Computed values

Crystal  Space group  Case  Method  Remark  Result
ordered Ga0.875Al0.125As  F-43m  As-site N, ordered alloy, 16e site, 1 Al + 3 Ga neighbours at a mean 2.45 Å  DFT-HSE06  -  only stable charge state 0.00 e
Si(100)-(2×1), with one H on each dimer atom  -  band of the Hf-N stretch of N bonded to two C and Hf (mixed with the rock of CH3 bonded to C; 3 modes per cell) at the reacting site after the step Si-H* + Hf(NEtMe)4 → Si-Hf(NEtMe)3* + HNEtMe, 1.2 nm² cell  DFT-PBEsol  the product may have lower forms  ω_harm (intensity-weighted mean) 565 1/cm
otherwise uncovered (110) surface of GaAs  -  reaction CH3* + H* → CH4(g) (recombinative desorption) at two bonded surface atoms (Ga-CH3 and N-H), 1.35 nm² simulation cell  transition-state theory on RPBE//r2SCAN+rVV10  r2SCAN+rVV10 missed its lab check on barriers  log10 of the rate constant in s⁻¹ at 400 °C -0.9; log10 of the rate constant in s⁻¹ at 550 °C 1.6; log10 of the rate constant in s⁻¹ at 700 °C 3.4
AlH3* + CuCl* -> AlH3Cl* + Cu* on Al/Cu-terminated η2 CuAl (001) (lattice parameters b < c < a)  -  -  RPBE//rev-vdW-DF2  this method puts whole depositions too far uphill  ΔE_rxn (species adsorbed separately) -0.03 eV
amorphous In-Ga-Zn oxide (In:Ga:Zn = 3:2:1)  -  O atom (bonded to 2 In and 2 Ga; 2.74 Å from the defect) at interstitial H (charge +1; as a hydroxyl; nearest metals Ga at 2.4 Å, Ga at 2.6 Å, Ga at 2.6 Å, In at 2.6 Å and In at 2.9 Å)  LAK on r2SCAN geometries  such values missed their lab check; a learned potential made the glass  electric quadrupole coupling constant C_Q of the O-17 nucleus -2.26 MHz
ordered In0.25Al0.75P  P-43m  In-site C, chemically ordered alloy  r2SCAN with HSE06 band edges  this method missed its lab check  max. stable charge state q 1 e; lowest stable net charge -1 e
reaction MoCp2Cl2(g) + 2 Al(CH3)3(g) → Mo(s) + 2 Al(CH3)2Cl(g) + 2 CpH(g) + 1/2 CH3CCH(g) + 1/2 CH4(g)  -  -  CCSD(T) with measured sublimation enthalpies  -  ΔrH(298 K) -0.66 eV
Nb/Ta(110), single adatom at a close-packed step  -  -  RPBE  the same calculation in r2SCAN+rVV10 missed its lab check on barriers  upper-terrace surface diffusion activation energy, hop mechanism 0.411 eV; activation energy for adatom hopping along the foot of the step 0.463 eV; step-edge crossing barrier for a downward hop, referenced to the adatom at the upper edge 1.791 eV; EES (hopping), descent saddle relative to terrace saddle 1.265 eV; step-down diffusion barrier via atomic exchange, relative to the upper-edge site 0.375 eV; Schwoebel barrier for exchange at the step edge (descent saddle less terrace saddle) -0.151 eV
amorphous Si3N4 with 4.3 F and 4.3 NH per nm²  -  etch step (*N)2SiF2 + H(g) → (*N)SiF2• + *NH (H• breaking the Si-N back bond, from the N side; once the site has reacted with 1 HF), at a site with one Si that starts bonded to F at 1.58, F at 1.58, N at 1.72 and N at 1.74 Å, whose 1.74 Å bond breaks, 1.16 nm² cell  r2SCAN+rVV10  not checked against measurements; its edge-sharing tetrahedra may be unusually reactive; one patch of a glass that a learned potential made; one site of one small amorphous model; the surface is metastable, as it has a lower form  product energy minus the sum of the isolated reactant energies -0.40 eV
bare θ-TaN(0001), ending in Ta  -  O atom (in CH2O; bonded to H and C, and to Ta of the surface) of reacted HCOOH (split into CH2O (on Ta) and O (on Ta)), adsorbate coverage of 1.12 per nm²  RPBE ΔSCF on r2SCAN+rVV10 geometries  its lab check passed, but had no case like this; the surface is metastable, as it has a lower form; other products may be lower  O 1s BE (vs. EF, one-point calibration to experiment) 532.68 eV
the reaction SiH3N(CH3)2* → N(CH3)2* + SiH3* on Si-terminated NbSi2(10-12) precovered with 13.7 Si per nm²  -  1.53 nm² cell  optB88-vdW//rev-vdW-DF2  the same calculation in rev-vdW-DF2 missed its lab check on clean surfaces' barriers; the surface itself rearranges; the layer rearranges into a higher form than its reference, and a lower one may exist; the layer has a lower arrangement that the search missed  ETS − E(separately adsorbed products) 1.15 eV
Al3V  I4/mmm  interstitial C next to a vacancy of Al, vacancy on the 2b Al site, D022 structure  DFT-r2SCAN  not checked against measurements  formation energy relative to the most stable C site in the extreme Al-rich limit, where a native defect has zero formation energy 1.40 eV; formation energy relative to the most stable C site in the extreme V-rich limit, where a native defect has zero formation energy 0.60 eV; E_f − E_f,min for C sites at mid-range chemical potentials 1.00 eV
BiSbTe3  P2/m  Sb-site Hf, chemically ordered alloy, elemental reservoirs (Δμi = 0 for all species)  r2SCAN+rVV10 with HSE06 band edges  an unsure finite-size correction; not checked against measurements  formation energy with the Fermi level at midgap -2.00 eV; thermodynamically stable charge state at EF = E_VBM + Eg/2 1 e
baddeleyite (zirconia)  -  complex formed by O-site F and Zr-site Mg, charge 0, spin 1/2, on the O site with 3 Zr at a mean 2.09 Å, about C1 symmetry, nucleus: Mg with 1 F at 2.06 Å and 6 O at 2.14 to 2.45 Å, part of the defect, 2.18 Å from the atom with the most spin  r2SCAN on HSE06 geometries  this charge is never the stable one; the isotropic part lacks core polarization  A_iso(²⁵Mg) 2.13 MHz; b(²⁵Mg) = (A∥ − a)/2 -0.22 MHz
amorphous In-Ga-Zn oxide (In:Ga:Zn = 3:1:2)  -  In atom (bonded to 5 O; to 6 O without the defect; 2.46 Å from the defect) at an O vacancy (charge +2; the missing O was bonded to 4 In; nearest metals In at 2.3 Å, In at 2.4 Å, In at 2.5 Å, In at 2.6 Å and Ga at 3.5 Å)  DFT-r2SCAN  such values missed their lab check, which had only other elements; a learned potential made the glass; the sign means little, as η is near 1  indium-115 quadrupolar coupling C_Q -126 MHz; EFG asymmetry parameter η 0.90
Q³ α-cristobalite SiO2(101) surface (4.9 SiOH nm⁻²)  -  band of the torsion of OH bonded to Hf (one mode per cell) at the reacting site before the step Hf-O-H* + SiMe3(NMe2) → Hf-O-SiMe3* + HNMe2 (earlier: HfCl4 binds at O-H and loses Cl as HCl, then H2O replaces the grafted group's Cl with OH, releasing HCl (three times)), slab model with a cell area of 1.6 nm²  DFT-PBEsol  not checked against measurements; less sure, as it couples to atoms that were held; rough, from few k-points  integrated IR absorption intensity per cell, summed over both in-plane polarisations 31 km/mol